| formula | symmetry | case | method | result |
|---|---|---|---|---|
| monoclinic Cd3ZnS3Te | Pm, #6 | -0.5% (010) biaxial strain | HSE | d_max from S to its first coordination shell 2.564 Å; εzz (z normal to the (010) plane) 0.492 % |
| monoclinic Mo2ReSSe5 | Cm, #8 | -0.8% (001) biaxial strain | r2SCAN+D3(BJ) | d_max from S to its first coordination shell 2.388 Å; εzz (z normal to the (001) plane) 0.583 % |
| monoclinic Si2S3O | C2, #5 | +2% (010) biaxial strain | HSE | d_max from S to its first coordination shell 2.145 Å; εzz (z normal to the (010) plane) -0.805 % |
| orthorhombic CsMgAgS2 | Cmme, #67 | -1.5% (010) biaxial strain | HSE | d_max from S to its first coordination shell 2.465 Å; εzz (z normal to the (010) plane) 0.898 % |
| monoclinic Pb6S5 | C2/m, #12 | +2% (001) biaxial strain | r²SCAN | d_max from S to its first coordination shell 3.014 Å; εzz (z normal to the (001) plane) -2.488 % |
| orthorhombic CsPSSe2 | Immm, #71 | +0.8% uniaxial deformation along [100] | HSE | d_max from S to its first coordination shell 2.140 Å; average lateral strain -0.109 % |
| In2S3 | C2/m | +3% biaxial strain in the (001) plane | r²SCAN | d_max from S to its first coordination shell 2.880 Å; εzz (z normal to the (001) plane) -1.521 % |
| orthorhombic CsCuS | Cmcm, #63 | +1.2% uniaxial deformation along [010] | r²SCAN | d_max from S to its first coordination shell 2.148 Å; average lateral strain -0.412 % |
| orthorhombic SiS2 | Pna2_1, #33 | +1.5% (001) biaxial strain | HSE | d_max from S to its first coordination shell 2.151 Å; εzz (z normal to the (001) plane) -0.280 % |
| triclinic As4S3O | P1, #1 | - | r2SCAN+D3(BJ) | d_max from S to its first coordination shell 2.323 Å |
| RbKAu2SeS | Amm2 | -1% biaxial strain in the (001) plane | r²SCAN | d_max from S to its first coordination shell 2.318 Å; εzz (z normal to the (001) plane) 0.681 % |
| triclinic BaCu2GeS3Se | P1, #1 | - | r²SCAN | d_max from S to its first coordination shell 2.532 Å |
| AuPS2 | Cm | +2.4% uniaxial strain along [001] | HSE06+D3 | d_max from S to its first coordination shell 2.104 Å; average lateral strain -0.680 % |
| SbSBr | C2/m | at 2 GPa | HSE06+D3 | d_max from S to its first coordination shell 2.618 Å; ΔV/V -9.767 % |
| enargite-type Cu3PS4 | - | -0.5% (010) biaxial strain | r²SCAN | d_max from S to its first coordination shell 2.315 Å; εzz (z normal to the (010) plane) 0.439 % |
| Al2S3 | C2/m | -2% biaxial strain in the (001) plane | r2SCAN+D3(BJ) | d_max from S to its first coordination shell 2.295 Å; εzz (z normal to the (001) plane) 1.076 % |
| orthorhombic PbCd2S3 | Imm2, #44 | +4.5% uniaxial deformation along [001] | r²SCAN | d_max from S to its first coordination shell 2.809 Å; average lateral strain -1.958 % |
| orthorhombic Ga2S3 | Imm2, #44 | +1% (001) biaxial strain | r²SCAN | d_max from S to its first coordination shell 2.329 Å; εzz (z normal to the (001) plane) -0.836 % |
| orthorhombic PtSiS | Pca2_1, #29 | pressure: 5 GPa | r²SCAN | d_max from S to its first coordination shell 2.471 Å; ΔV/V -2.930 % |
| orthorhombic Zn5S2Se3 | Imm2, #44 | -2.4% uniaxial deformation along [010] | r²SCAN | d_max from S to its first coordination shell 2.355 Å; average lateral strain 0.692 % |
| monoclinic LaAuSO2 | P2_1, #4 | -1.2% (001) biaxial strain | HSE | d_max from S to its first coordination shell 2.313 Å; εzz (z normal to the (001) plane) 0.813 % |
| orthorhombic Hg3ZnS2Te2 | Pmm2, #25 | +1.2% (001) biaxial strain | r²SCAN | d_max from S to its first coordination shell 2.606 Å; εzz (z normal to the (001) plane) -1.727 % |
| triclinic SO2 | P1, #1 | pressure: 0.5 GPa | HSE06+D3 | d_max from S to its first coordination shell 1.427 Å; ΔV/V -7.151 % |
| monoclinic Pb4SSe2Te | P2/m, #10 | -0.8% (001) biaxial strain | r²SCAN | d_max from S to its first coordination shell 3.065 Å; εzz (z normal to the (001) plane) 0.834 % |